B2GP-PLYP-D3(BJ)//ωB97X-D3(BJ) gives the gas-phase reaction e + NiF → F⁺ + Ni + 2e (remark: not checked against measurements) a thermochemical threshold energy at 0 K of 21.70 eV. ωB97M-V//ωB97X-D3(BJ) gives the gas-phase dissociative electron attachment e⁻ + GaEt2 → GaEt + C2H5⁻ (remark: not checked against measurements) a thermochemical threshold energy at 0 K of 1.44 eV. PBE0-D3(BJ)//ωB97X-D3(BJ) predicts that the gas-phase dissociative electron attachment e⁻ + BMe2(OCH2CF3) → BMe(OCH2CF3) + CH3⁻ (remark: not checked against measurements) has a thermochemical threshold energy at 0 K of 4.37 eV. B2GP-PLYP-D3(BJ)//ωB97X-D3(BJ) predicts that the gas-phase dissociative ionization e⁻ + Se(vinyl)Cl → SeCl⁺ + C2H3 + 2 e⁻ (remark: not checked against measurements) has a thermochemical threshold energy at 0 K of 12.30 eV.